First-principles data

Q: What does PBEsol give for Hg2Cu2AuNaI8 (F222) (remark: doubtful: it includes the strain energy of another functional's geometry)?
A: The mixing enthalpy with respect to P222 AuCuHgI4 and P222 NaCuHgI4 is 6.646 meV atom⁻¹.